First-principles data

When the (010) face of Ag<sub>2</sub>CrTe<sub>4</sub> (space group Imma) (top layer a half layer of Ag, then Te) is calculated with r²SCAN+rVV10, the E<sub>vac</sub> − E<sub>F</sub> is 4.97 eV.

When the (211) surface of BaRu4Sb12 (space group Im-3) (ending in Sb over BaRu2) is calculated with r2SCAN meta-GGA, the E<sub>vac</sub> − E<sub>F</sub> is 3.79 eV.

When the (1110) surface of Ge5Te4Se (space group I4/mmm) (ending in Ge4.5Te4Se (out of Ge5Te4Se) over Ge5Te4Se) is calculated with r²SCAN+rVV10, the E<sub>vac</sub> − E<sub>F</sub> is 4.71 eV.

We ran r2SCAN meta-GGA on the (10-11) face of C14 TaCo<sub>2</sub> (space group P6<sub>3</sub>/mmc) (top layer 2 Co, then Co) and found that its E<sub>vac</sub> − E<sub>F</sub> is 4.64 eV.

We ran r2SCAN meta-GGA on the (100) face of alpha-V<sub>5</sub>As<sub>3</sub> (top layer V, then As) and found that its E<sub>vac</sub> − E<sub>F</sub> is 3.30 eV.

When the (110) face of Er<sub>5</sub>Au<sub>2</sub>Sb (space group I4/mcm) (top layer 2 Er, then Au) is calculated with r2SCAN meta-GGA, the E<sub>vac</sub> − E<sub>F</sub> is 3.14 eV.

When the (10-10) face of MoRu<sub>3</sub> (space group P6<sub>3</sub>/mmc) (top layer 2 Ru, then MoRu) is calculated with r2SCAN meta-GGA, the E<sub>vac</sub> − E<sub>F</sub> is 4.73 eV.

We ran r2SCAN meta-GGA on the (101) face of Ca<sub>2</sub>Rh<sub>4</sub>ZnGa<sub>3</sub> (space group P-4m2) (top layer 0.5 Ca (out of 2 Ca), then RhZn) and found that its E<sub>vac</sub> − E<sub>F</sub> is 3.77 eV.

When the (100) face of Mn<sub>3</sub>FeB<sub>4</sub> (space group Pm) (top layer a half layer of MnB, then MnB and MnB) is calculated with r2SCAN meta-GGA, the E<sub>vac</sub> − E<sub>F</sub> is 4.54 eV.

We ran r2SCAN meta-GGA on the (10-11) surface of TiW2AlC2 (space group P63/mmc) (ending in W over C, Al (out of AlC), W, Ti, W, C (out of AlC) and C) and found that its E<sub>vac</sub> − E<sub>F</sub> is 4.03 eV.

We ran r2SCAN meta-GGA on the (10-10) face of YMgCu<sub>2</sub> (space group P6<sub>3</sub>/mmc) (top layer YCu<sub>2</sub>, then YCu<sub>2</sub>) and found that its E<sub>vac</sub> − E<sub>F</sub> is 3.35 eV.

When the (100) surface of Sc2NiIrAl4 (space group Amm2) (ending in half a plane of Al over Al and ScIr) is calculated with r2SCAN meta-GGA, the E<sub>vac</sub> − E<sub>F</sub> is 4.08 eV.

When the (100) surface of VZn3 (space group P4/mmm) (ending in 2 Zn over VZn) is calculated with r2SCAN meta-GGA, the E<sub>vac</sub> − E<sub>F</sub> is 3.89 eV.

We ran r2SCAN meta-GGA on the (110) face of δ′-LiAl<sub>3</sub> (space group Pm-3m) (top layer a half layer of LiAl, then 2 Al) and found that its E<sub>vac</sub> − E<sub>F</sub> is 3.86 eV.

When the (10-10) surface of LaIr3B2 (space group P6/mmm) (ending in B over 2 Ir) is calculated with r2SCAN meta-GGA, the E<sub>vac</sub> − E<sub>F</sub> is 5.24 eV.

When the (100) face of CaY<sub>2</sub>Cu<sub>3</sub> (space group P4/mmm) (top layer 3 Cu, then CaY<sub>2</sub>) is calculated with r2SCAN meta-GGA, the E<sub>vac</sub> − E<sub>F</sub> is 3.85 eV.

When the (001) surface of TiCoP (space group Pnma) (ending in Ti over P) is calculated with r2SCAN meta-GGA, the E<sub>vac</sub> − E<sub>F</sub> is 3.72 eV.

We ran r2SCAN meta-GGA on the (100) face of Hf<sub>2</sub>Zr<sub>2</sub>C<sub>3</sub> (space group C2/m) (top layer a half layer of C, then Zr) and found that its E<sub>vac</sub> − E<sub>F</sub> is 4.78 eV.

When the (100) face of NbCuGa<sub>2</sub> (space group P4/mmm) (top layer CuGa, then NbGa) is calculated with r2SCAN meta-GGA, the E<sub>vac</sub> − E<sub>F</sub> is 4.47 eV.

We ran r2SCAN meta-GGA on the (310) face of Ag<sub>4</sub>OF<sub>2</sub> (space group C2/m) (top layer Ag, then F, Ag and O) and found that its E<sub>vac</sub> − E<sub>F</sub> is 6.16 eV.

When the (10-10) face of V<sub>3</sub>S<sub>4</sub> (trivanadium tetrasulfide) (space group P6<sub>3</sub>/m) (top layer V, then S) is calculated with r2SCAN meta-GGA, the E<sub>vac</sub> − E<sub>F</sub> is 4.10 eV.

When the (021) surface of ScSe5 (space group Cmcm) (ending in half a plane of Se over Se) is calculated with r²SCAN+rVV10, the E<sub>vac</sub> − E<sub>F</sub> is 5.09 eV.

When the (0001) face of MgRhF<sub>6</sub> (space group R-3) (top layer Mg, then 3 F) is calculated with r2SCAN meta-GGA, the E<sub>vac</sub> − E<sub>F</sub> is 8.51 eV.

We ran r2SCAN meta-GGA on the (0001) face of Cr<sub>5</sub>Al<sub>2</sub>C<sub>3</sub> (space group R-3m) (top layer Al, then Cr and C) and found that its E<sub>vac</sub> − E<sub>F</sub> is 4.33 eV.